Within PET-MAD-S 1.6 (machine-learned potential), the magnesium lanthanum tantalum oxide Mg₂LaTaO₆ in R3̄ (under uniaxial strain of +1% in the [112̄0] direction) is found to have an E(ε) − E(0) of 0.878 meV per atom and a σ (uniaxial, tension positive) of 2.175 GPa.
Within EAM (force field), Ag₈Ni intermetallic in I4/mmm (+1.5% equibiaxial strain in (001)) is found to have an E(ε) − E(0) of 1.904 meV per atom and an average in-plane stress (σ_xx + σ_yy)/2 (tensile > 0) of 1.170 GPa.
V₁₁Mo intermetallic in Immm (under uniaxial strain of +0.75% in the [010] direction) was studied in SevenNet-l3i5 (machine-learned potential), where its E(ε) − E(0) equals 0.367 meV per atom and its σ (uniaxial, tension positive) equals 1.141 GPa.
Within MACE-MPA-0 (machine-learned potential), the hafnium niobium oxide Hf₃NbO₈ in Cmmm (under uniaxial strain of -2% in the [001] direction) is found to have an E(ε) − E(0) of 2.824 meV per atom and a σ (uniaxial, tension positive) of -4.147 GPa.
Within SevenNet-0 (machine-learned potential), Sc3Pt2Ga in Immm (-1% biaxial strain in the (010) plane) is found to have an E(ε) − E(0) of 1.202 meV per atom and an average in-plane stress (σ_xx + σ_yy)/2 (tensile > 0) of -1.043 GPa.
Within MACE-MPA-0+D3(BJ) (machine-learned potential), MoW₃Se₄Te₄ in Cm (under uniaxial strain of +1% in the [100] direction) is found to have an E(ε) − E(0) of 0.386 meV per atom and a σ (uniaxial, tension positive) of 0.533 GPa.
Within r2SCAN+D3(BJ), C₆H₄ClNO in P2₁ (-2% equibiaxial strain in (100)) is found to have an E(ε) − E(0) of 0.570 meV per atom and an average in-plane stress (σ_xx + σ_yy)/2 (tensile > 0) of -0.410 GPa.
Within PET-MAD-S 1.6 (machine-learned potential), the strontium molybdenum oxide Sr₃MoO₆ in C2/m (under uniaxial strain of -0.75% in the [010] direction) is found to have an E(ε) − E(0) of 0.301 meV per atom and a σ (uniaxial, tension positive) of -0.886 GPa.
Within PET-OMat-S (machine-learned potential), Ni₄PdCoPt₂Si₄ in Amm2 (-0.5% equibiaxial strain in (001)) is found to have an E(ε) − E(0) of 0.570 meV per atom and an average in-plane stress (σ_xx + σ_yy)/2 (tensile > 0) of -1.469 GPa.
Within PET-OMAD-S (machine-learned potential), fcc iridium in Fm3̄m ((110) in-plane biaxial strain of +3%, no out-of-plane cell relaxation) is found to have an E(ε) − E(0) of 62.83 meV per atom and an average in-plane stress (σ_xx + σ_yy)/2 (tensile > 0) of 22.58 GPa.
ordered InAs₀.₈₇₅Sb₀.₁₂₅ in R3 (under uniaxial strain of -1.5% in the [112̄0] direction) was studied in SevenNet-0 (machine-learned potential), where its E(ε) − E(0) equals 0.733 meV per atom and its σ (uniaxial, tension positive) equals -0.567 GPa.
Within PET-OMat-S+D3(BJ) (machine-learned potential), MgCd₃S₂Te₂ in Pmm2 (+0.8% equibiaxial strain in (100)) is found to have an E(ε) − E(0) of 0.806 meV per atom and an average in-plane stress (σ_xx + σ_yy)/2 (tensile > 0) of 0.555 GPa.